{"compound": "Be3ZnSe4", "space_group": "P-43m", "method": "r2SCAN+D3(BJ)", "static relative permittivity": 8.0}
{"compound": "CsKLi2Te2 (cesium potassium lithium telluride)", "space_group": "P4mm, tetragonal", "method": "PBEsol", "static relative permittivity": 9.0}
{"compound": "Na2ScO6I", "space_group": "R-3, rhombohedral", "method": "PBEsol", "static relative permittivity": 21.9}
{"compound": "CsPtO6I", "space_group": "P312, trigonal", "method": "r2SCAN+D3(BJ)-ATM", "static relative permittivity": 6.9}